DFT results

r2SCAN predicts that a neutral vacant lanthanum site in pyrochlore lanthanum stannate (La-rich) has a defect formation energy of 13.94 eV.